Q: What does the study of a defect (r2SCAN+rVV10, against HSE06's band edges) give for an interstitial H atom (H_i) in ErCsSiS4 (space group P212121)?
A: The formation energy of interstitial H⁺ at the valence-band top is -0.25 eV and the defect's formation energy in mid-gap, under the growth that favours it is 1.73 eV.

Task: estimate the the study of a defect (r2SCAN, against HSE06's band edges) result for an interstitial H atom (H_i) in Ca4SiN4 (space group P21/c).
Answer: formation energy of interstitial H⁺ at the valence-band top -0.91 eV and defect's formation energy in mid-gap, under the growth that favours it 0.34 eV